First-principles data

HgSb2 in Cmcm, No. 63 was studied in r²SCAN+rVV10, where its absorption of a small sphere in water (400 to 700 nm) equals 7.5 μm²/μm³ and its absorption of a small sphere in water (700 to 1350 nm) equals 2.2 μm²/μm³. Sc8PTe3Se3 in R-3m, No. 166 was studied in r²SCAN, where its absorption of a small sphere in water (400 to 700 nm) equals 23 μm²/μm³ and its absorption of a small sphere in water (700 to 1350 nm) equals 9.5 μm²/μm³. Mg2Pd3As2 in C2/m, No. 12 was studied in r²SCAN, where its absorption of a small sphere in water (400 to 700 nm) equals 19 μm²/μm³ and its absorption of a small sphere in water (700 to 1350 nm) equals 6.7 μm²/μm³. Zr7In3N2 in Cmmm, No. 65 was studied in r²SCAN, where its absorption of a small sphere in water (400 to 700 nm) equals 12 μm²/μm³ and its absorption of a small sphere in water (700 to 1350 nm) equals 5.1 μm²/μm³. Within r²SCAN+rVV10, NiPtS4 in C2/m is found to have an absorption of a small sphere in water (400 to 700 nm) of 13 μm²/μm³ and an absorption of a small sphere in water (700 to 1350 nm) of 4.1 μm²/μm³. Within r²SCAN, Sr2MgPt4Ge3 in P-4m2 is found to have an absorption of a small sphere in water (400 to 700 nm) of 26 μm²/μm³ and an absorption of a small sphere in water (700 to 1350 nm) of 7.3 μm²/μm³. Within r²SCAN, Ga3Ge in I4/mmm, No. 139 is found to have an absorption of a small sphere in water (400 to 700 nm) of 3.0 μm²/μm³ and an absorption of a small sphere in water (700 to 1350 nm) of 1.0 μm²/μm³. Within r²SCAN, La2Pd3 in Cmce, No. 64 is found to have an absorption of a small sphere in water (400 to 700 nm) of 14 μm²/μm³ and an absorption of a small sphere in water (700 to 1350 nm) of 6.1 μm²/μm³. SrFe3Si2 in P63/mmc, No. 194 was studied in r²SCAN, where its absorption of a small sphere in water (400 to 700 nm) equals 22 μm²/μm³ and its absorption of a small sphere in water (700 to 1350 nm) equals 5.8 μm²/μm³. K2PtNpO6 in I4/mmm, No. 139 was studied in r²SCAN, where its absorption of a small sphere in water (400 to 700 nm) equals 19 μm²/μm³ and its absorption of a small sphere in water (700 to 1350 nm) equals 9.7 μm²/μm³. Zr5Nb2 in I4/mmm, No. 139 was studied in r²SCAN, where its absorption of a small sphere in water (400 to 700 nm) equals 16 μm²/μm³ and its absorption of a small sphere in water (700 to 1350 nm) equals 4.2 μm²/μm³. Ca3Mg2Sb4 in C2/m, No. 12 was studied in r²SCAN+rVV10, where its absorption of a small sphere in water (400 to 700 nm) equals 5.3 μm²/μm³ and its absorption of a small sphere in water (700 to 1350 nm) equals 1.3 μm²/μm³. MoNiP8 in P-31c, No. 163 was studied in r²SCAN, where its absorption of a small sphere in water (400 to 700 nm) equals 9.5 μm²/μm³ and its absorption of a small sphere in water (700 to 1350 nm) equals 3.3 μm²/μm³. Within r²SCAN, La3Rh2Cu2Ge2Si2 in Immm, No. 71 is found to have an absorption of a small sphere in water (400 to 700 nm) of 17 μm²/μm³ and an absorption of a small sphere in water (700 to 1350 nm) of 6.3 μm²/μm³. Hf2NiAl3 in P63/mmc, No. 194 was studied in r²SCAN, where its absorption of a small sphere in water (400 to 700 nm) equals 14 μm²/μm³ and its absorption of a small sphere in water (700 to 1350 nm) equals 5.7 μm²/μm³. BaIrInGe in P4/nmm, No. 129 was studied in r²SCAN, where its absorption of a small sphere in water (400 to 700 nm) equals 25 μm²/μm³ and its absorption of a small sphere in water (700 to 1350 nm) equals 6.8 μm²/μm³. YSc5Ag4 in P4/mmm, No. 123 was studied in r²SCAN, where its absorption of a small sphere in water (400 to 700 nm) equals 27 μm²/μm³ and its absorption of a small sphere in water (700 to 1350 nm) equals 8.7 μm²/μm³. LaNi2GaAs in P4/nmm was studied in r²SCAN, where its absorption of a small sphere in water (400 to 700 nm) equals 20 μm²/μm³ and its absorption of a small sphere in water (700 to 1350 nm) equals 7.8 μm²/μm³. ScAgZn in P63/mmc was studied in r²SCAN, where its absorption of a small sphere in water (400 to 700 nm) equals 25 μm²/μm³ and its absorption of a small sphere in water (700 to 1350 nm) equals 5.8 μm²/μm³. Within r²SCAN, CuGa5 in I4/mcm, No. 140 is found to have an absorption of a small sphere in water (400 to 700 nm) of 4.6 μm²/μm³ and an absorption of a small sphere in water (700 to 1350 nm) of 1.5 μm²/μm³. Ni9GeAs2 in P4/mmm was studied in r²SCAN, where its absorption of a small sphere in water (400 to 700 nm) equals 18 μm²/μm³ and its absorption of a small sphere in water (700 to 1350 nm) equals 2.2 μm²/μm³. Within r²SCAN, LaYInGa in P4mm is found to have an absorption of a small sphere in water (400 to 700 nm) of 16 μm²/μm³ and an absorption of a small sphere in water (700 to 1350 nm) of 3.8 μm²/μm³. Cs2RbAg2F7 in I4/mmm was studied in r²SCAN, where its absorption of a small sphere in water (400 to 700 nm) equals 4.6 μm²/μm³ and its absorption of a small sphere in water (700 to 1350 nm) equals 43 μm²/μm³. Within r²SCAN, Ti2MoRh9 in P4/mmm, No. 123 is found to have an absorption of a small sphere in water (400 to 700 nm) of 5.8 μm²/μm³ and an absorption of a small sphere in water (700 to 1350 nm) of 2.4 μm²/μm³.